DFT results

hexagonal Pd6 Si4 Zr1 (space group P-6m2, No. 187) by optPBE-vdW -> average DOS within approximately ±0.4 eV of the Fermi level 0.411 states/eV per atom
tetragonal Co1 Cu2 Ti1 (space group P4/mmm, No. 123) by r2SCAN meta-GGA (remark: doubtful: the cell and its end members may not have kept one structure) -> formation energy referenced to the Pm-3m phases of TiCu3 and TiCo3 -20.15 meV/atom
K3HfNb2O9 (space group P-3m1) by r2SCAN meta-GGA -> a-axis length 5.718 Å, cell length c 7.004 Å
Rb2PdSSe (space group Imm2), (100) surface, 5.6 Å film by r2SCAN meta-GGA -> surface energy 0.73 J m⁻²
tetragonal Hg2 Mg1 Mn1 Te4 (space group P-4m2, No. 115) by HSE06 hybrid DFT -> a-axis length 4.611 Å, cell length c 12.88 Å, crystal density 6.006 g/cm³, average nearest-neighbor distance 2.797 Å, average distance between Mn and its 4 nearest neighbours 2.769 Å
monoclinic C1 Ge3 Si3 Sn1 (space group Pm, No. 6), Bi at the Ge position (site 3 of 6), substitution level 1/12 by BEEF-vdW -> average DOS within approximately ±0.4 eV of the Fermi level 0.106 states/eV per atom
β-Co2As2O7 (space group C2/m), (110) surface, 14.9 Å film by r2SCAN+rVV10 -> highest spin magnetic moment among all atomic sites 2.675 μ_B
trigonal Pt1 Se1 Te1 (space group P3m1, No. 156), (11-20) surface, 5.9 Å thick layer by DFT-LDA -> E_vac − E_F 5.40 eV